Calculated properties

At the r2SCAN level, Sc7Rh3 (P63mc) shows a field gradient Vzz (Rh) of 9.68 ×10²¹ V/m² and a field gradient's asymmetry (Rh) of 0.15.

According to r2SCAN, YPt$_7$Bi$_2$P$_2$ (I4/mmm) has an absorption of a small sphere in water (400 to 700 nm) of 12 μm²/μm³ and an absorption of a small sphere in water (700 to 1350 nm) of 4.2 μm²/μm³.

According to r2SCAN+rVV10, C$_{20}$H$_{20}$I$_3$N$_4$O$_2$Re (P$\bar{1}$) has a hole mass (along c) of 2.3 m_e and a hole mass (at 19° from b) of 18 m_e.

At the r2SCAN level, Sr$_2$MgAu (Amm2) shows a plasma frequency of 3.67 eV, a rms Fermi velocity of 5.09 ×10⁵ m/s, a resistivity times mean free path of 20.8 ×10⁻¹⁶ Ω m², a lowest plasma frequency of 2.96 eV, a highest plasma frequency of 4.32 eV and a resistivity times mean free path along best axis of 15.7 ×10⁻¹⁶ Ω m².

According to r2SCAN, V$_6$Mo$_5$Ru (Immm) has an electrons per atom (filled shells, V 3d) of 3.9, a band centre from the Fermi level (filled shells, V 3d) of -1.85 eV, an electrons per atom (filled shells, Mo 4d) of 5.4, a band centre from the Fermi level (filled shells, Mo 4d) of -2.30 eV, an electrons per atom (filled shells, Ru 4d) of 7.3 and a band centre from the Fermi level (filled shells, Ru 4d) of -3.02 eV.

According to r2SCAN, Ba$_2$Zn$_3$Si$_4$ (C2/m) (remark: metallic, and in good metals electrons carry most of the heat) has a bulk over shear modulus of 1.51, a longitudinal sound speed of 4.81 km/s, a transverse sound speed of 2.85 km/s, a mean sound speed of 3.16 km/s, a Debye temperature of 338 K and a minimum lattice thermal conductivity of 0.76 W/(m K).

According to r2SCAN, BaPdF5 (P-1) has a nearest neighbours (Pd–F) of 1.92 Å and a nearest neighbours (Ba–F) of 2.70 Å.

At the r2SCAN level, ZrNi$_4$Al$_8$ (I4/mmm) shows a mean Bader basin volume (Zr) of 15.4 Å³, a mean Bader basin volume (Ni) of 20.8 Å³ and a mean Bader basin volume (Al) of 10.0 Å³.

At the r2SCAN+U+rVV10 level, LiMn3Al2O6(OH)6 (C2/m) shows a field gradient Vzz (Li) of -0.028 ×10²¹ V/m², a field gradient's asymmetry (Li) of 0.29, a quadrupole coupling size (Li) of 0.027 MHz, a highest NQR line (Li) of 0.014 MHz, a field gradient Vzz (Al) of 0.44 ×10²¹ V/m² and a field gradient's asymmetry (Al) of 0.17.

At the r2SCAN+rVV10 shifted to the HSE06 gap level, Ba$_{13}$Sn$_8$Si$_6$As$_{22}$ (I$\bar{4}$2m) shows a refractive index at 589 nm (across c) of 4.26 and a refractive index at 589 nm (along c) of 4.08.

At the r2SCAN+rVV10 level, C7H6ClN5Zn (Cc) shows a distance to the next valence band of 0.33 eV.

According to r2SCAN, SrEuAl3O7 (Cmm2) has a mean Bader basin volume (Sr) of 16.9 Å³, a mean Bader basin volume (Eu) of 15.7 Å³, a mean Bader basin volume (Al) of 3.5 Å³ and a mean Bader basin volume (O) of 16.4 Å³.